Computed values

hexagonal La2O3 in P-3m1, pair made of a vacant oxygen site and germanium replacing lanthanum (Vac(O)–Ge(La)), charge 0, spin 1/2, on the O site with 4 La at a mean 2.39 Å, about Cs symmetry, nucleus: La with 6 O at 2.32 to 2.84 Å, 3.91 Å from the atom with the most spin
functional: PBEsol on HSE06 geometries
remark: this charge is never the stable one; the isotropic part lacks core polarization
isotropic HFCC for lanthanum-139: 161 MHz
anisotropic HF constant b of ¹³⁹La (defined by A∥ = a + 2b): 7.83 MHz

HfZrO4 in Pc, pair made of lanthanum replacing hafnium and fluorine replacing oxygen (La(Hf)–F(O)), polar orthorhombic phase, Hf and Zr in alternate (001) planes, charge +1, spin 1/2, on the O site with 1 Hf and 2 Zr at a mean 2.11 Å, about C1 symmetry, nucleus: La with 7 O at 2.29 to 2.98 Å and 1 F at 2.45 Å, part of the defect, 2.32 Å from the atom with the most spin
functional: r2SCAN on HSE06 geometries
remark: a lower, rearranged state exists; the isotropic part lacks core polarization
isotropic HFCC for lanthanum-139: 117 MHz
anisotropic HF constant b of ¹³⁹La (defined by A∥ = a + 2b): 50.6 MHz